Computed values

monoclinic SiO2 (space group Cc, #9), -0.75% biaxial strain in the (001) plane
functional: PBEsol
energy relative to the unstrained cell: 0.536 meV/atom
mean in-plane stress, positive in tension: -0.400 GPa

tetragonal ZrTa2Fe3 (space group P4/mmm, #123), +2.4% biaxial strain in the (001) plane
functional: PBEsol
remark: doubtful
energy relative to the unstrained cell: 15.48 meV/atom